First-principles data

Zr2Mo2C3 (zirconium molybdenum carbide) (space group C2/m), dilute Sb impurity by DFT (PBEsol) => dissolution energy of antimony 4.13 eV, ΔH_sol(Sb) at saturation 4.40 eV, ΔV per Sb atom 5.2 Å³
intermetallic Co13Ga3 (space group Amm2), dilute Sb impurity by DFT (r2SCAN) => dissolution energy of antimony 1.00 eV, ΔH_sol(Sb) at saturation 1.19 eV, ΔV per Sb atom 7.4 Å³
HfTiC (hafnium titanium carbide) (space group C2/m), dilute Sb impurity by DFT (r2SCAN) => dissolution energy of antimony 2.43 eV, ΔH_sol(Sb) at saturation 4.24 eV, ΔV per Sb atom 19.6 Å³
MoB3 (molybdenum boride) (space group R-3m), dilute Sb impurity by DFT (r2SCAN) => dissolution energy of antimony 5.58 eV, ΔH_sol(Sb) at saturation 5.58 eV, ΔV per Sb atom 6.7 Å³
tau-boride Al2Co21B6, dilute Sb impurity by DFT (r2SCAN) => dissolution energy of antimony 0.04 eV, ΔH_sol(Sb) at saturation 0.23 eV, ΔV per Sb atom 4.8 Å³
ordered Hf0.5Zr0.5Ge2 (space group Amm2), dilute Sb impurity by DFT (r2SCAN) => dissolution energy of antimony 0.64 eV, ΔH_sol(Sb) at saturation 0.82 eV, ΔV per Sb atom 9.1 Å³, excess of the dissolution enthalpy at saturation over its element-referenced value 0.18 eV
Co6Si2B (space group P-62m), dilute Sb impurity by DFT (r2SCAN) => dissolution energy of antimony 1.55 eV, ΔH_sol(Sb) at saturation 1.74 eV, ΔV per Sb atom 9.6 Å³
YGe2 (yttrium germanide) (space group Cmmm), dilute Sb impurity by DFT (r2SCAN) => dissolution energy of antimony -0.42 eV, ΔH_sol(Sb) at saturation 0.32 eV, ΔV per Sb atom 8.0 Å³
Ta4SiC2 (space group Cmcm), dilute Sb impurity by DFT (r2SCAN) => dissolution energy of antimony 2.47 eV, ΔH_sol(Sb) at saturation 2.47 eV, ΔV per Sb atom 9.0 Å³
ordered Ta0.25Nb0.75C (space group Cmmm), dilute Sb impurity by DFT (r2SCAN) => dissolution energy of antimony 4.78 eV, ΔH_sol(Sb) at saturation 4.78 eV, ΔV per Sb atom 5.0 Å³
CoIr3 (space group I4/mmm), dilute Sb solute by DFT (r2SCAN) => dissolution energy of antimony 0.87 eV, ΔH_sol(Sb) at saturation 1.52 eV, ΔV per Sb atom 8.5 Å³